DFT results

r²SCAN ΔSCF on r²SCAN+rVV10 geometries gives a surface Hf atom (bonded to 6 O, and to Cl of the adsorbate; 1.3 Å below the adsorbate-free surface's top heavy atom; one of 4 alike) beside reacted PCl3 (split into Cl2P (on Hf and O) and Cl (on Hf)) on pristine (-111) facet of m-HfO2 (coverage = 0.76/nm2) (remark: its lab check passed, but had no case like this; other products may be lower; less sure for a transition metal in a compound) a Hf 4f7/2 binding energy shift relative to the substrate peak of 0.14 eV, a Hf 4f7/2 initial-state shift vs. the substrate line of 0.12 eV and a final-state contribution to the Hf 4f7/2 core-level shift relative to the substrate peak of 0.02 eV.